Relaxed structures from a DFT study of B on Si's site near the interface of SiO2 on the polar faces of 4H-SiC

They can include metastable forms and reference structures, such as a clean host or a free molecule. Learned potentials proposed many of the starting structures, and made any amorphous part.

A periodic cell (BC91H8O63Si119, charge -1), relaxed in HSE06:
282
Lattice="11.0972 0 0 -0.4268 11.089 0 -0.8096 0.6209 25.9901" pbc="T T T"
C 4.062 4.651 0.523
C 7.961 1.03 0.748
C 4.931 1.634 0.664
C 0.935 5.319 0.749
C 3.183 7.625 0.655
C 10.834 0.111 0.794
C 1.88 2.389 0.778
C 9.996 3.076 0.815
C 7.026 3.887 0.8
C 6.278 6.893 0.765
C 0.185 8.296 0.824
C 8.246 8.909 0.766
C 5.304 9.815 0.801
C 2.314 10.563 0.777
C 9.076 6.174 0.886
Si 3.629 2.908 1.244
Si 2.738 5.861 1.183
Si 5.767 5.17 1.306
Si 4.928 8.067 1.342
Si 7.051 10.276 1.281
Si 1.448 0.661 1.394
Si 6.6 2.171 1.362
Si 0.593 3.59 1.398
Si 8.714 4.378 1.409
B 7.862 7.317 1.379
Si 1.897 8.816 1.358
Si 9.942 9.47 1.386
Si 4.037 11.039 1.372
Si 9.623 1.375 1.513
Si -0.284 6.605 1.454
C 2.747 5.844 3.136
C 7.875 7.32 3.132
C 6.592 2.15 3.248
C 3.619 2.9 3.172
C 5.726 5.113 3.206
C 4.879 8.072 3.227
C 1.905 8.807 3.245
C 7.034 10.311 3.2
C 1.467 0.669 3.273
C 9.598 1.391 3.348
C 0.616 3.611 3.277
C 8.73 4.36 3.281
C -0.225 6.576 3.307
C 9.998 9.522 3.271
C 4.034 11.037 3.251
Si 5.312 3.393 3.841
Si 2.339 4.128 3.823
Si 7.442 5.629 3.824
Si 4.45 6.343 3.82
Si 6.615 8.549 3.8
Si 6.174 0.424 3.859
Si 3.184 1.179 3.857
Si 0.207 1.897 3.924
Si 8.295 2.64 3.892
Si 10.439 4.85 3.893
Si 1.491 7.073 3.851
Si 9.548 7.798 3.859
Si 3.611 9.304 3.863
Si 0.612 10.023 3.879
Si 8.723 10.747 3.897
C 5.312 3.381 5.746
C 2.343 4.126 5.738
C 7.442 5.604 5.736
C 4.451 6.344 5.729
C 6.594 8.562 5.722
C 6.169 0.416 5.756
C 3.184 1.173 5.763
C 0.2 1.897 5.8
C 8.295 2.633 5.776
C 10.442 4.849 5.775
C 1.493 7.074 5.751
C 9.576 7.806 5.761
C 3.608 9.304 5.762
C 0.621 10.029 5.778
C 8.723 10.756 5.781
Si 5.733 5.115 6.347
Si 1.481 0.667 6.398
Si 9.576 1.395 6.38
Si 6.584 2.137 6.371
Si 3.614 2.894 6.381
Si 0.639 3.63 6.376
Si 8.723 4.367 6.361
Si 2.762 5.846 6.377
Si -0.221 6.582 6.358
Si 7.863 7.329 6.352
Si 4.89 8.067 6.356
Si 1.908 8.799 6.383
Si 10.007 9.527 6.387
Si 7.014 10.272 6.382
Si 4.037 11.026 6.384
C 8.73 4.36 8.247
C 5.727 5.114 8.238
C -0.213 6.584 8.242
C 7.861 7.334 8.235
C 1.48 0.671 8.292
C 9.577 1.392 8.256
C 6.58 2.127 8.259
C 3.614 2.887 8.284
C 0.645 3.629 8.258
C 2.76 5.843 8.279
C 4.888 8.066 8.26
C 1.908 8.799 8.279
C 10.011 9.535 8.279
C 7.014 10.28 8.282
C 4.035 11.022 8.286
Si 10.039 3.107 8.841
Si 6.991 3.859 8.827
Si 9.162 6.117 8.816
Si 7.874 0.918 8.907
Si 4.883 1.653 8.933
Si 1.91 2.402 8.918
Si 4.035 4.61 8.909
Si 1.052 5.349 8.902
Si 6.165 6.833 8.879
Si 3.19 7.568 8.907
Si 0.198 8.302 8.893
Si 8.296 9.047 8.894
Si 5.309 9.784 8.913
Si 2.333 10.524 8.91
Si -0.664 11.266 8.9
C 10.053 3.094 10.704
C 6.983 3.848 10.68
C 9.163 6.122 10.667
C 7.878 0.923 10.821
C 1.908 2.41 10.827
C 4.039 4.609 10.819
C 1.052 5.343 10.815
C 6.166 6.831 10.779
C 3.194 7.568 10.817
C 0.195 8.296 10.787
C 8.296 9.046 10.793
C 5.309 9.785 10.822
C 2.328 10.525 10.802
C -0.668 11.274 10.795
C 4.88 1.651 10.866
Si 8.733 4.355 11.083
Si 1.472 0.676 11.402
Si 9.588 1.426 11.445
Si 6.606 2.165 11.442
Si 0.604 3.622 11.449
Si 5.772 5.093 11.379
Si 2.765 5.843 11.445
Si -0.257 6.561 11.388
Si 7.883 7.3 11.377
Si 1.898 8.799 11.412
Si 10.014 9.543 11.387
Si 7.02 10.28 11.433
Si 3.601 2.902 11.493
Si 4.902 8.06 11.456
Si 4.023 10.998 11.475
C 8.74 4.337 12.807
C 1.476 0.677 13.261
C 5.819 5.08 13.261
C -0.284 6.53 13.29
C 7.902 7.267 13.275
C 1.879 8.795 13.289
C 10.017 9.557 13.258
C 7.02 10.28 13.325
C 9.583 1.451 13.426
C 6.622 2.177 13.376
C 0.564 3.624 13.406
C 2.785 5.858 13.352
C 4.92 8.054 13.401
C 4.021 10.979 13.402
C 3.582 2.921 13.459
Si 10.194 4.791 13.836
Si 7.639 5.435 13.782
Si 9.597 7.812 13.835
Si 8.357 2.88 13.865
Si 4.556 6.296 13.913
Si 1.422 7.07 13.887
Si 0.619 10.044 13.878
Si 8.73 10.773 13.923
Si 6.171 0.431 13.963
Si 3.161 1.146 13.957
Si 0.225 1.871 13.989
Si 5.35 3.414 13.953
Si 2.246 4.196 14.036
Si 6.665 8.524 13.952
Si 3.557 9.213 14.029
C 8.72 4.406 15.124
H 1.264 7.139 15.335
O 4.795 6.16 15.543
O 9.541 7.938 15.466
O 0.671 10.211 15.524
O 6.067 0.453 15.582
O 2.95 1.026 15.588
O 5.514 3.628 15.584
O 6.995 8.556 15.583
O 3.329 8.937 15.65
O 8.737 10.506 15.554
O 0.426 1.652 15.651
O 1.992 4.486 15.654
Si 8.49 8.996 16.117
Si 1.529 0.539 16.216
H 8.702 4.446 16.209
Si 5.185 4.912 16.511
Si 6.214 0.75 17.148
H 10.386 1.759 17.09
Si 2.4 5.135 17.09
O 2.446 6.75 17.085
Si 3.078 8.246 17.111
O 7.442 1.776 17.343
O 3.879 4.57 17.395
O 6.268 5.276 17.646
O 4.878 1.455 17.75
O 8.755 8.933 17.684
O 4.533 8.189 17.798
O 1.226 11.485 17.817
O 6.064 10.404 17.857
O 10.008 1.54 17.95
O 2.083 9.095 18.064
O 1.51 4.592 18.325
Si 8.602 2.151 18.403
O 8.713 3.773 18.523
Si 5.577 9.072 18.643
O 8.947 6.473 18.717
Si 8.394 7.984 18.936
Si 1.486 10.318 18.944
O 6.783 8.075 19.04
Si 4.546 2.214 19.148
Si 5.873 5.034 19.241
O 2.988 2.615 19.282
O 5.48 3.482 19.403
Si 8.692 5.068 19.498
Si 1.882 3.722 19.658
H 4.821 5.931 19.71
O 0.081 10.017 19.669
O 8.176 1.452 19.796
O 4.871 9.563 19.992
O 7.211 5.228 20.129
O 0.525 3.017 20.185
O 2.526 10.657 20.159
O 4.958 1.167 20.293
O 9.06 8.594 20.256
O 9.777 4.845 20.663
Si 4.071 10.767 20.689
Si -0.995 9.681 20.831
O 2.428 4.67 20.877
Si 8.677 1.153 21.301
Si -0.511 3.593 21.305
O 9.255 10.969 21.314
O 9.55 2.45 21.74
O 1.024 6.681 21.789
O -0.232 9.004 22.082
O 7.358 0.923 22.224
Si 1.656 5.243 22.197
O 4.542 10.675 22.232
O 0.426 4.197 22.495
Si 0.186 7.628 22.804
Si 5.642 11.511 23.109
O 9.945 6.819 23.261
O 2.551 5.495 23.514
O 5.224 1.564 23.847
O 1.165 7.909 24.062
O 4.116 3.701 24.25
O 8.801 4.492 24.152
O 3.955 8.178 24.337
O 6.671 8.252 24.261
O 6.185 10.65 24.341
O 2.634 1.574 24.383
O 9.743 2.047 24.355
O 5.087 5.999 24.353
O 2.366 10.108 24.354
O 8.702 10.377 24.398
O -0.011 11.272 24.363
Si 9.53 5.923 24.543
Si 3.693 5.182 24.636
Si 4.082 2.203 24.773
Si 2.456 8.558 24.803
Si 5.36 7.516 24.895
Si 7.317 9.632 24.906
Si 1.493 11.321 24.928
Si 9.616 11.638 24.929
Si 8.782 3.143 25.086
O -0.141 5.697 25.326
O 7.438 2.153 25.364
O 8.499 6.811 25.42
H 0.988 3.016 25.674
H 6.254 4.506 25.697
H -0.654 8.867 25.721
H 4.471 10.44 25.699

A periodic cell (BC182H16O126Si239, charge +1), relaxed in HSE06:
564
Lattice="10.6704 11.089 0 -11.524 11.089 0 -0.8096 0.6209 25.9901" pbc="T T T"
C 4.088 4.653 0.53
C 3.615 15.715 0.512
C 3.187 7.617 0.645
C 2.724 18.714 0.634
C 0.979 5.296 0.738
C -4.951 6.856 0.712
C -2.827 9.02 0.709
C -3.567 12.121 0.736
C 7.538 12.131 0.744
C -6.589 12.725 0.657
C 4.504 12.72 0.665
C 0.511 16.343 0.686
C -2.037 16.9 0.686
C 1.89 2.383 0.775
C -1.083 3.049 0.806
C -1.911 6.062 0.813
C 6.285 6.928 0.801
C 0.191 8.274 0.816
C 8.208 8.924 0.803
C -5.8 9.812 0.786
C 5.298 9.827 0.804
C 2.321 10.55 0.773
C -8.78 10.571 0.771
C -0.667 11.172 0.771
C 10.408 11.191 0.801
C 1.464 13.45 0.769
C -1.495 14.08 0.774
C -4.485 14.983 0.784
C 6.599 14.974 0.789
C -0.247 19.41 0.804
Si 2.76 5.85 1.191
Si 3.199 13.977 1.25
Si 2.331 16.948 1.189
Si -6.226 8.083 1.341
Si -4.07 10.311 1.279
Si 7.018 10.334 1.303
Si -7.889 13.995 1.251
Si 5.303 16.214 1.306
Si -5.751 16.258 1.327
Si 0.608 3.579 1.402
Si -2.363 4.317 1.402
Si -3.247 7.312 1.357
Si 4.88 8.101 1.363
Si -9.197 8.841 1.357
Si 1.901 8.809 1.359
Si -1.115 9.476 1.389
Si -7.063 11.047 1.373
Si 4.027 11.046 1.383
Si 1.033 11.73 1.393
Si -10.07 11.753 1.402
Si -4.932 13.257 1.361
Si 6.166 13.261 1.368
Si 0.176 14.624 1.394
Si -2.785 15.3 1.41
Si -1.588 20.579 1.414
Si -0.223 6.574 1.45
Si -1.892 12.404 1.503
Si 9.203 12.457 1.52
Si -0.593 17.747 1.471
B -3.982 18.732 1.532
C 2.75 5.843 3.136
C 2.311 16.932 3.125
C -3.668 18.432 3.098
C -3.227 7.316 3.237
C -6.227 8.072 3.22
C 4.867 8.081 3.235
C 1.901 8.803 3.242
C -4.068 10.309 3.194
C 7.024 10.327 3.21
C -7.065 11.037 3.247
C -4.931 13.24 3.24
C 6.162 13.243 3.248
C -7.903 13.988 3.172
C 3.188 13.986 3.17
C -5.8 16.201 3.206
C 5.293 16.2 3.201
C 1.473 19.899 3.237
C 0.618 3.609 3.275
C -2.366 4.357 3.271
C -0.224 6.568 3.3
C -1.102 9.514 3.266
C 4.028 11.038 3.256
C -10.057 11.76 3.274
C 1.037 11.752 3.267
C -1.926 12.47 3.333
C 9.171 12.482 3.349
C 0.188 14.695 3.258
C -2.786 15.444 3.253
C -0.656 17.667 3.288
C -1.528 20.621 3.276
Si 2.34 4.127 3.832
Si 4.442 6.344 3.834
Si -4.51 8.568 3.84
Si 6.576 8.588 3.837
Si 1.912 15.211 3.827
Si -4.094 16.71 3.811
Si 4.018 17.431 3.829
Si 0.208 1.899 3.934
Si -0.656 4.843 3.902
Si -3.664 5.594 3.861
Si 1.493 7.07 3.862
Si -1.52 7.798 3.896
Si -7.492 9.31 3.873
Si 3.596 9.312 3.881
Si 0.613 10.02 3.889
Si -2.376 10.742 3.906
Si 8.718 10.761 3.914
Si -5.355 11.515 3.867
Si 5.734 11.527 3.879
Si -8.34 12.271 3.866
Si 2.751 12.267 3.868
Si -0.221 12.976 3.925
Si -3.23 13.715 3.897
Si 7.866 13.726 3.902
Si -6.216 14.476 3.851
Si 4.877 14.477 3.853
Si -1.08 15.929 3.888
Si 1.071 18.171 3.864
Si -1.977 18.91 3.858
Si 0.189 21.122 3.892
C 2.342 4.126 5.738
C -3.661 5.596 5.748
C 4.449 6.345 5.729
C -4.512 8.565 5.735
C 6.59 8.565 5.729
C -6.212 14.471 5.744
C 4.88 14.471 5.747
C 1.911 15.216 5.731
C -4.079 16.698 5.712
C 4.02 17.433 5.727
C 1.061 18.165 5.746
C -1.954 18.895 5.744
C 0.198 1.899 5.802
C -0.658 4.849 5.776
C 1.491 7.074 5.752
C -1.517 7.806 5.774
C -7.494 9.305 5.761
C 3.602 9.307 5.768
C 0.617 10.029 5.778
C -2.377 10.754 5.78
C 8.719 10.758 5.785
C -5.357 11.506 5.754
C 5.736 11.509 5.762
C -8.342 12.263 5.763
C 2.751 12.263 5.764
C -0.23 12.987 5.793
C -3.23 13.723 5.767
C 7.864 13.723 5.777
C -1.083 15.94 5.758
C 0.191 21.12 5.778
Si -5.792 16.205 6.35
Si 0.638 3.63 6.387
Si -2.374 4.362 6.378
Si 2.76 5.844 6.388
Si -0.219 6.578 6.376
Si -3.237 7.327 6.366
Si -6.216 8.068 6.373
Si 4.88 8.068 6.372
Si 1.903 8.798 6.396
Si -1.091 9.53 6.403
Si -4.086 10.277 6.399
Si 7.011 10.281 6.399
Si -7.063 11.028 6.394
Si 4.031 11.028 6.399
Si -10.044 11.76 6.409
Si 1.051 11.756 6.407
Si -1.949 12.483 6.387
Si 9.149 12.488 6.393
Si -4.942 13.227 6.379
Si 6.154 13.229 6.385
Si -7.912 13.983 6.391
Si 3.182 13.982 6.391
Si 0.21 14.718 6.379
Si -2.801 15.457 6.36
Si 5.298 16.201 6.364
Si 2.331 16.933 6.384
Si -0.652 17.671 6.361
Si -3.663 18.417 6.357
Si 1.478 19.891 6.393
Si -1.52 20.62 6.394
C -0.213 6.583 8.247
C -3.238 7.334 8.237
C -2.796 15.451 8.236
C -5.796 16.204 8.232
C 5.296 16.203 8.242
C -0.643 17.674 8.234
C -3.665 18.424 8.228
C 0.644 3.63 8.259
C -2.369 4.359 8.251
C 2.758 5.844 8.28
C -6.213 8.065 8.263
C 4.885 8.067 8.262
C -9.192 8.799 8.277
C 1.904 8.799 8.281
C -1.089 9.536 8.283
C -4.086 10.281 8.285
C 7.01 10.281 8.285
C -7.064 11.022 8.286
C 4.031 11.024 8.289
C -10.046 11.761 8.293
C 1.049 11.761 8.292
C -1.95 12.481 8.253
C 9.147 12.482 8.259
C -4.944 13.216 8.256
C 6.15 13.218 8.262
C -7.911 13.976 8.284
C 3.183 13.977 8.284
C 0.215 14.72 8.252
C 2.329 16.933 8.276
C -1.516 20.623 8.275
Si -1.936 6.117 8.826
Si -1.487 14.197 8.843
Si -4.534 14.949 8.829
Si 6.562 14.949 8.837
Si -2.364 17.206 8.818
Si -1.058 3.108 8.851
Si 1.052 5.348 8.913
Si -4.935 6.833 8.889
Si -7.91 7.567 8.916
Si 3.187 7.568 8.917
Si 0.196 8.302 8.904
Si -2.803 9.047 8.904
Si -5.791 9.785 8.922
Si 5.306 9.786 8.923
Si -8.766 10.525 8.916
Si 2.329 10.525 8.919
Si -11.763 11.267 8.906
Si -0.667 11.267 8.909
Si -3.652 12.008 8.915
Si 7.445 12.009 8.917
Si -6.643 12.742 8.94
Si 4.453 12.743 8.943
Si -9.615 13.493 8.926
Si 1.48 13.492 8.924
Si -7.489 15.7 8.914
Si 3.604 15.699 8.918
Si 0.622 16.438 8.906
Si -5.361 17.922 8.884
Si -0.231 19.391 8.897
Si -3.23 20.136 8.9
C -1.045 3.094 10.708
C -1.936 6.122 10.671
C -1.473 14.183 10.7
C -4.542 14.938 10.677
C 6.554 14.938 10.683
C -2.363 17.211 10.663
C 1.051 5.343 10.818
C -4.933 6.831 10.782
C -7.905 7.568 10.817
C 3.193 7.569 10.818
C 0.193 8.296 10.79
C -2.803 9.046 10.795
C -5.789 9.785 10.823
C 5.307 9.785 10.823
C -8.771 10.525 10.801
C 2.326 10.526 10.803
C -11.767 11.275 10.794
C -0.67 11.276 10.796
C -3.647 12.013 10.821
C 7.45 12.013 10.823
C -9.617 13.5 10.827
C 1.479 13.5 10.826
C -7.485 15.699 10.817
C 3.609 15.699 10.82
C 0.623 16.433 10.812
C -5.359 17.921 10.777
C -0.234 19.384 10.784
C -3.23 20.135 10.79
C -6.645 12.74 10.864
C 4.451 12.741 10.867
Si -2.366 4.356 11.09
Si -2.793 15.445 11.085
Si -5.328 5.094 11.387
Si -0.259 6.562 11.396
Si -3.217 7.3 11.386
Si -9.202 8.8 11.415
Si 1.896 8.8 11.418
Si -1.085 9.544 11.394
Si -4.079 10.281 11.438
Si 7.018 10.281 11.437
Si -10.054 11.766 11.405
Si 1.043 11.766 11.406
Si -4.919 13.255 11.446
Si 6.177 13.255 11.45
Si -5.753 16.183 11.383
Si -0.687 17.651 11.391
Si -3.643 18.389 11.381
Si -1.512 20.632 11.39
Si -1.512 1.427 11.452
Si 0.603 3.623 11.457
Si 2.764 5.844 11.451
Si -6.198 8.061 11.463
Si 4.9 8.061 11.461
Si -7.076 10.999 11.479
Si 4.021 11 11.481
Si -1.939 12.516 11.451
Si -7.924 13.992 11.498
Si 3.172 13.992 11.499
Si 0.174 14.712 11.452
Si 2.335 16.933 11.45
C -2.359 4.338 12.812
C -2.786 15.427 12.807
C -5.281 5.082 13.264
C -0.286 6.531 13.294
C -3.198 7.269 13.278
C -9.221 8.796 13.287
C 1.877 8.796 13.29
C -1.082 9.558 13.26
C -4.079 10.28 13.324
C 7.019 10.28 13.323
C -10.05 11.767 13.26
C 1.048 11.767 13.261
C -5.707 16.17 13.26
C -0.714 17.62 13.288
C -3.624 18.357 13.274
C -1.509 20.647 13.257
C -1.516 1.453 13.424
C 0.562 3.626 13.407
C 2.784 5.858 13.354
C -6.179 8.055 13.402
C 4.919 8.055 13.4
C -7.079 10.98 13.399
C 4.02 10.981 13.402
C -1.943 12.542 13.424
C -4.904 13.268 13.375
C 6.193 13.268 13.377
C 0.135 14.715 13.403
C 2.355 16.948 13.352
C -7.943 14.012 13.457
C 3.154 14.012 13.458
Si -0.905 4.793 13.841
Si -3.46 5.436 13.787
Si -1.502 7.814 13.841
Si -1.332 15.882 13.836
Si -3.887 16.525 13.783
Si -1.929 18.903 13.837
Si -2.743 2.881 13.869
Si -6.544 6.298 13.917
Si 4.555 6.298 13.916
Si 1.42 7.071 13.891
Si -10.481 10.046 13.878
Si 0.617 10.046 13.88
Si -2.369 10.774 13.926
Si 8.728 10.775 13.923
Si -3.17 13.971 13.866
Si 0.992 18.16 13.888
Si 0.222 1.873 13.99
Si 2.245 4.197 14.039
Si -4.434 8.526 13.957
Si 6.664 8.526 13.953
Si -7.544 9.215 14.029
Si 3.555 9.214 14.031
Si -5.356 11.52 13.961
Si 5.743 11.52 13.964
Si -8.365 12.237 13.956
Si 2.733 12.237 13.959
Si -0.204 12.962 13.988
Si -6.176 14.504 13.953
Si 4.92 14.505 13.956
Si 1.817 15.286 14.037
C -2.379 4.406 15.128
C -2.806 15.496 15.123
H 1.262 7.141 15.338
H 0.83 18.23 15.335
O -6.307 6.16 15.545
O 4.795 6.161 15.543
O -1.558 7.942 15.47
O -10.427 10.214 15.521
O 0.67 10.214 15.523
O -1.985 19.031 15.466
O 0.422 1.655 15.65
O -4.105 8.561 15.586
O 6.993 8.56 15.582
O -7.774 8.937 15.646
O 3.326 8.937 15.648
O -2.362 10.511 15.555
O 8.736 10.512 15.552
O -5.461 11.536 15.577
O 5.646 11.542 15.58
O -8.575 12.119 15.585
O 2.524 12.118 15.587
O -0.001 12.745 15.648
O -6.011 14.718 15.583
O 5.084 14.718 15.586
O 1.991 4.485 15.655
O 1.561 15.575 15.653
Si -2.609 9 16.121
Si -3.035 20.091 16.116
H -2.397 4.446 16.213
Si -9.997 11.633 16.21
Si 1.101 11.632 16.214
H -2.824 15.537 16.208
Si -6.34 16.002 16.51
Si 4.756 16.002 16.513
H -0.707 1.752 17.113
Si 2.399 5.136 17.091
O 2.442 6.75 17.084
Si -8.024 8.245 17.107
Si 3.073 8.246 17.108
Si -5.308 11.836 17.141
Si 5.795 11.839 17.146
H -1.128 12.851 17.08
Si 1.971 16.225 17.087
O 2.011 17.839 17.085
O -4.075 12.858 17.326
O 7.022 12.865 17.345
O -7.645 15.659 17.397
O 3.449 15.66 17.398
O -4.83 5.275 17.649
O -5.256 16.364 17.647
O -2.344 8.94 17.688
O 4.459 12.545 17.745
O -6.639 12.55 17.742
O -2.772 20.034 17.683
O -6.568 8.186 17.793
O 4.527 8.191 17.796
O -9.873 11.494 17.811
O 1.223 11.492 17.814
O -5.036 10.404 17.858
O 6.067 10.404 17.858
O -1.503 12.64 17.944
O -1.086 1.537 17.973
O -9.02 9.096 18.058
O 2.076 9.096 18.059
O 1.512 4.594 18.33
O 1.082 15.678 18.325
Si -2.916 13.24 18.381
Si 8.177 13.246 18.406
O -2.377 3.779 18.525
O -2.814 14.863 18.51
Si -5.523 9.067 18.635
Si 5.575 9.07 18.636
O -2.146 6.481 18.727
O -2.58 17.568 18.7
Si -2.707 7.989 18.937
Si -9.618 10.323 18.927
Si 1.481 10.321 18.933
Si -3.138 19.076 18.923
O -4.318 8.073 19.041
O -4.746 19.16 19.037
Si -6.974 13.306 19.138
Si 4.126 13.304 19.14
Si -5.223 5.038 19.243
Si -5.655 16.127 19.239
O -8.535 13.693 19.274
O 2.563 13.686 19.272
O -6.047 14.574 19.412
O 5.047 14.576 19.411
Si -2.404 5.073 19.499
Si -2.84 16.163 19.473
Si 1.462 14.793 19.64
O -0.357 21.117 19.65
Si 1.891 3.714 19.651
H -6.272 5.938 19.714
O 0.075 10.027 19.662
H -6.703 17.026 19.712
O -3.339 12.541 19.779
O 7.741 12.561 19.808
O -6.235 9.555 19.986
O 4.873 9.56 19.991
O -3.884 5.227 20.133
O -4.312 16.32 20.125
O 0.534 3.019 20.195
O -8.586 10.658 20.153
O 2.52 10.659 20.152
O 0.106 14.101 20.191
O -2.049 8.606 20.263
O -6.564 12.253 20.283
O 4.536 12.257 20.291
O -2.473 19.681 20.252
O -1.748 15.946 20.64
O -1.32 4.849 20.671
Si -7.038 10.765 20.662
Si 4.066 10.768 20.667
Si -0.997 9.69 20.82
Si -1.437 20.784 20.799
O 2.454 4.652 20.88
O 2.016 15.73 20.875
Si -0.504 3.601 21.305
O -1.837 10.979 21.328
O 9.245 10.971 21.321
Si -2.842 12.25 21.279
Si 8.252 12.255 21.301
Si -0.947 14.692 21.276
O -1.981 13.555 21.733
O 0.667 17.794 21.747
O -1.535 2.454 21.756
O 1.083 6.693 21.77
O -0.222 9.007 22.072
O -0.664 20.105 22.058
Si 1.683 5.242 22.181
O -6.574 10.679 22.215
O 4.526 10.678 22.221
O -4.167 12.03 22.21
O 6.941 12.012 22.248
Si 1.241 16.33 22.163
O 0.436 4.22 22.497
O -0.034 15.337 22.483
Si -0.2 18.735 22.729
Si 0.227 7.635 22.767
Si -5.468 11.523 23.059
Si 5.635 11.497 23.086
O -1.092 6.794 23.235
O -1.527 17.858 23.168
O 2.579 5.501 23.512
O 2.098 16.564 23.516
O -6.302 12.645 23.846
O 4.811 12.617 23.886
O 1.196 7.921 24.043
O 0.712 19.008 24.043
O -2.248 4.458 24.132
O -2.646 15.473 24.071
O 3.702 14.773 24.244
O -6.034 5.987 24.326
O -7.174 8.181 24.287
O -4.432 8.232 24.303
O 4 8.196 24.346
O -4.918 10.646 24.29
O 6.159 10.579 24.304
O -1.761 13.059 24.319
O -7.373 14.798 24.261
O -4.754 19.265 24.345
O -1.347 2.015 24.352
O -8.729 10.12 24.351
O 2.424 10.115 24.363
O -2.373 10.328 24.355
O -11.11 11.242 24.37
O 0.019 11.204 24.352
O -8.899 12.68 24.383
O 2.201 12.666 24.389
Si -1.836 16.849 24.355
O -6.411 17.093 24.416
Si -1.487 5.875 24.494
O -2.823 21.434 24.463
Si 3.25 16.246 24.613
Si -7.821 16.272 24.638
Si -5.791 7.508 24.836
Si -8.665 8.567 24.773
Si 2.481 8.56 24.786
Si -3.785 9.655 24.843
Si -7.44 13.294 24.76
Si 3.659 13.278 24.771
Si 5.379 7.527 24.911
Si 7.3 9.632 24.918
Si -9.604 11.332 24.919
Si 1.517 11.306 24.922
Si -1.448 11.572 24.9
Si 9.624 11.622 24.94
Si -2.718 14.14 25.046
Si -2.297 3.119 25.074
O -0.083 5.663 25.318
O -4.085 13.212 25.347
O -0.49 16.765 25.283
O -2.53 6.761 25.373
O 7.02 13.229 25.364
O -2.863 17.692 25.396
H 0.996 3.013 25.671
H -0.638 8.847 25.712
H -6.637 10.446 25.684
H 4.461 10.457 25.702
H 0.579 14.075 25.665
H -5.27 15.586 25.681
H 5.821 15.581 25.686
H -1.079 19.983 25.701
